First-principles data

[HSE06 at r2SCAN's lattice] cubic CdTe, defect pair of a substitutional P impurity at the Te site and a substitutional As impurity at the Te site, Cs geometry, charge q = +1: d(P–As) at the defect (64-atom host supercell, 1 k-point) = 2.297 Å